Calculated properties

orthorhombic BiCuO3 (Pnma); r2SCAN meta-GGA; average self-force constant of Bi: 200 N/m; average self-force constant of Cu: 429 N/m; average self-force constant of O: 204 N/m
hexagonal Er3NiGaS7 (P63); r2SCAN meta-GGA; average self-force constant of Er: 120 N/m; average self-force constant of Ni: 92 N/m; average self-force constant of Ga: 205 N/m; average self-force constant of S: 129 N/m
cubic Ba2PtHfO6 (Fm-3m); r2SCAN meta-GGA; average self-force constant of Ba: 114 N/m; average self-force constant of Pt: 628 N/m; average self-force constant of Hf: 361 N/m; average self-force constant of O: 195 N/m
hexagonal SmRhSn (P-62m); r2SCAN meta-GGA; average self-force constant of Sm: 97 N/m; average self-force constant of Rh: 84 N/m; average self-force constant of Sn: 119 N/m
K3PdH5 (P4/mbm); r2SCAN meta-GGA; average self-force constant of K: 30 N/m; average self-force constant of Pd: 289 N/m; average self-force constant of H: 66 N/m
MgRh6As4 (P-6m2); r2SCAN meta-GGA; average self-force constant of Mg: 35 N/m; average self-force constant of Rh: 150 N/m; average self-force constant of As: 184 N/m
NiIrTeO6 (P-31c); r2SCAN+U; average self-force constant of Ni: 123 N/m; average self-force constant of Ir: 674 N/m; average self-force constant of Te: 534 N/m; average self-force constant of O: 226 N/m
hexagonal AgCuAl2O4 (P-6m2); r2SCAN meta-GGA; average self-force constant of Ag: 163 N/m; average self-force constant of Cu: 172 N/m; average self-force constant of Al: 319 N/m; average self-force constant of O: 275 N/m
orthorhombic LaCoAl4 (Pmma); r2SCAN meta-GGA; average self-force constant of La: 113 N/m; average self-force constant of Co: 163 N/m; average self-force constant of Al: 121 N/m
garnet-type Na1.5Li1.5ScF6; r2SCAN meta-GGA; average self-force constant of Na: 41 N/m; average self-force constant of Li: 91 N/m; average self-force constant of Sc: 344 N/m; average self-force constant of F: 105 N/m
Ba3B2Se6 (C2/m); r2SCAN+rVV10; average self-force constant of Ba: 58 N/m; average self-force constant of B: 238 N/m; average self-force constant of Se: 125 N/m
SrCaCrF7 (Pnma); r2SCAN+U; average self-force constant of Sr: 129 N/m; average self-force constant of Ca: 141 N/m; average self-force constant of Cr: 477 N/m; average self-force constant of F: 116 N/m
orthorhombic Co2AlO4 (Imma); r2SCAN+U; average self-force constant of Co: 360 N/m; average self-force constant of Al: 321 N/m; average self-force constant of O: 278 N/m
orthorhombic Ca3SbP (Pmmn); r2SCAN+rVV10; average self-force constant of Ca: 72 N/m; average self-force constant of Sb: 79 N/m; average self-force constant of P: 96 N/m
trigonal ZnGeSe2 (P3m1); r2SCAN+rVV10; average self-force constant of Zn: 95 N/m; average self-force constant of Ge: 73 N/m; average self-force constant of Se: 106 N/m
C4H4Li2O6 (Cc); r2SCAN+rVV10; average self-force constant of Li: 76 N/m; average self-force constant of H: 228 N/m; average self-force constant of C: 832 N/m; average self-force constant of O: 448 N/m
Ti4P3 (I-43d); r2SCAN meta-GGA; average self-force constant of Ti: 147 N/m; average self-force constant of P: 189 N/m
monoclinic KTeOF3 (P21); r2SCAN meta-GGA; average self-force constant of K: 38 N/m; average self-force constant of Te: 525 N/m; average self-force constant of O: 250 N/m; average self-force constant of F: 106 N/m
LiSO3Cl (C2/m); r2SCAN+rVV10; average self-force constant of Li: 68 N/m; average self-force constant of S: 1194 N/m; average self-force constant of Cl: 110 N/m; average self-force constant of O: 404 N/m
CuMg2GaS4 (I-42m); r2SCAN meta-GGA; average self-force constant of Cu: 49 N/m; average self-force constant of Mg: 119 N/m; average self-force constant of Ga: 179 N/m; average self-force constant of S: 147 N/m
triclinic AgRu2(P2O7)2 (P-1); r2SCAN meta-GGA; average self-force constant of Ag: 51 N/m; average self-force constant of Ru: 537 N/m; average self-force constant of P: 909 N/m; average self-force constant of O: 353 N/m
trigonal TiAt2 (P-3m1); r2SCAN+rVV10; average self-force constant of Ti: 79 N/m; average self-force constant of At: 64 N/m
rhombohedral Mn3WO6 (R3); r2SCAN+U; average self-force constant of Mn: 139 N/m; average self-force constant of W: 589 N/m; average self-force constant of O: 197 N/m
tetragonal BaSm2PtO5 (P4/mbm); r2SCAN meta-GGA; average self-force constant of Ba: 79 N/m; average self-force constant of Sm: 218 N/m; average self-force constant of Pt: 438 N/m; average self-force constant of O: 170 N/m